Compound & Space group & Method & Remark & Alloy formation enthalpy from the Cmmm parent compounds GeSiO$_{4}$ and SnSiO$_{4}$ [meV/atom] \\
\hline
orthorhombic Ge1 O8 Si2 Sn1 & Immm & r2SCAN+D3(BJ) & doubtful: it includes the strain energy of another functional's geometry & 23.44 \\